Simulation summary

With r2SCAN+rVV10, we obtain for Cs4Na2BiAs [P-6m2] an energy offset between the first and second valence bands of 0.00 eV.
With r²SCAN, we obtain for LaIrSi2 [Cmcm] an elastic stiffness constant C44 of 61.9 GPa, an elastic stiffness constant C55 of 39.5 GPa and an elastic stiffness constant C66 of 66.0 GPa.
With r2SCAN+rVV10, we obtain for RbPbVS4 [P2_1/m] a formation energy from the elements of -1.05 eV/atom.
Calculations on ScPtGaGe [Cmc2_1] with r²SCAN yield a volume-normalised absorption cross-section of a small spherical particle in water over 400–700 nm of 12 μm²/μm³ and a volume-normalised absorption cross-section of a small spherical particle in water over 700–1350 nm of 4.4 μm²/μm³.
With r²SCAN, we obtain for MgFeAl9 [P6_3/mmc] a Fe 3d orbital occupancy per atom of 7.2, a Fe 3d-band center vs. EF (occupied states) of -1.62 eV, an Al 3p orbital occupancy per atom of 2.2 and an Al 3p-band center vs. EF (occupied states) of -3.71 eV.
Calculations on Li3FeIrO5 [P-1] with r2SCAN+U shifted to the HSE06 gap yield a refractive index in the long-wavelength limit of 2.35, a high-frequency relative permittivity of 5.54, a real part of the complex refractive index at 589 nm of 2.06, a zero-frequency electronic birefringence Δn(0) of 0.531, a birefringence Δn at 589 nm of 0.309 and an E_onset (direct absorption, α = 1/μm) of 1.61 eV.
Calculations on CdZn3Se4 [P-43m] with r²SCAN yield a me* of 0.13 m₀.
Calculations on RbTlMnCl4 [P2_1/m] with r2SCAN+U+rVV10 yield a nearest-neighbour bond length d(Mn–Cl) of 2.33 Å, a nearest-neighbour bond length d(Tl–Cl) of 3.12 Å and a nearest-neighbour bond length d(Rb–Cl) of 3.21 Å.
Calculations on Sc2Co3Ga9 [C2/c] with r²SCAN yield a Sc 3d orbital occupancy per atom of 2.0, a Sc 3d-band center vs. EF (occupied states) of -2.14 eV, a Co 3d orbital occupancy per atom of 8.0, a Co 3d-band center vs. EF (occupied states) of -1.54 eV, a Ga 4s orbital occupancy per atom of 1.0 and a Ga 4s-band center vs. EF (occupied states) of -6.75 eV.
Calculations on Ca3Pd7B2 [R-3m] with r²SCAN yield a real dielectric function ε1(633 nm) of -3.9 and an imaginary permittivity ε″ at 633 nm of 18.
Calculations on Sc5Ti [Cmmm] with r²SCAN yield a μ_Ti of 1.65 Bohr magnetons.
Calculations on MgAu2 [Cmcm] with r²SCAN yield a mean Bader charge on magnesium atoms of 1.63 e and a mean Bader charge on gold atoms of -0.82 e.
Calculations on WFe2Ni6 [C2/m] with r²SCAN yield an atomic volume of 11.3 Å^3/atom.
Calculations on NASICON-type silver titanium phosphate with r2SCAN+SOC yield a valence-band spin-splitting energy of 0.00 meV, a k-linear spin-splitting coefficient of the valence band of 0.00 eV Å, a conduction-band spin splitting Δc of 0.00 meV and a conduction band spin splitting parameter αc of 0.00 eV Å.
With r²SCAN, we obtain for Na2FeN2 [Ibam] a mean Bader atomic volume of sodium of 8.8 Å^3, a mean Bader atomic volume of iron of 10.0 Å^3 and a mean Bader atomic volume of nitrogen of 18.5 Å^3.
Calculations on MgCd2ZnSe4 [I-4] with r2SCAN+rVV10 yield a me* of 0.15 m₀.